Computed values

Formula; Symmetry; System; Functional; Remark; Surface energy [J m⁻²]
tetragonal Ni2CuIn(100) surface; I-4m2; 5.6 Å thick film; hybrid DFT (HSE06); doubtful: it includes the strain energy of another functional's geometry; 1.57
monoclinic La6BiSe5(010) surface; C2/m; 13.0 Å thick film; DFT-LDA; doubtful: it includes the strain energy of another functional's geometry; 1.00